Simulation summary

Crystal & Theory & Remark & ΦBn [eV] & ΦBp [eV] \\
\hline
Pm3̄m TbZn (110)/P3̄m1 CaZn₂P₂ (0001) interface & r2SCAN+rVV10 with HSE06 band edges & this method failed a lab check: a barrier's change between two metals on one substrate; 4f levels left out & 0.97 & 0.52 \\